When Al substituting for Hg (site 2 of 2) in Hg2Zn3Se4Te (Cm) (1 in 6) is calculated with r2SCAN+SOC (remark: doubtful: it includes the strain energy of another functional's geometry), the substitution energy is -1.02 eV.
We ran PET-OMAD-S (machine-learned potential) on Sn2SiGe5C2 (Cm) and found that its bulk modulus is 85 GPa.
When the AuKBr3(100) surface (C2/m) (16.2 Å thick film) is calculated with r2SCAN meta-GGA, the surface energy γ is 0.16 J m⁻².
When Hf substituting for Pt in Pt2Si (I4/mmm) (1 in 16) is calculated with mBEEF, the near-Fermi-level density of states (DOS, window half-width ≈ 0.4 eV) is 0.345 states/eV per atom.